Computed values

gas-phase electron–CH2FCF2 collision process yielding the C2HF3⁺ fragment ion, a neutral H atom and 2 free electrons, parent molecule: 1,1,2-trifluoroethyl radical | r²SCAN-D4//ωB97X-D3(BJ) (remark: not checked against measurements) | minimum energy thermochemically required for the reaction at 0 K 11.62 eV
gas-phase ion-pair formation e⁻ + SnF4(SMe2) → SnF3(SMe2)⁺ + F⁻ + e⁻ | B2GP-PLYP-D3(BJ)//ωB97X-D3(BJ) (remark: not checked against measurements) | minimum energy thermochemically required for the reaction at 0 K 8.68 eV